Within transition-state theory on rev-vdW-DF2//r2SCAN+rVV10 (no better than guessing on published processes), the initial uptake of Mo(CO)6 after the inhibitor methanesulfonic acid (100 Pa; a full layer wherever it stays) on bare Mo(110) surface relative to amorphous SiO2 with 4.1 OH nm⁻² (precursor at 10 Pa) (remark: this method missed its lab check on sticking probabilities; first steps on ideal surfaces, not a film's selectivity; one patch of a glass that a learned potential made; the slab has a lower form; this approach missed its lab check on selectivity; uptake on Mo(110) may be too low) is found to have a base-10 logarithm of the uptake rate on Mo(110) relative to SiO2 at 150 °C of -2.3.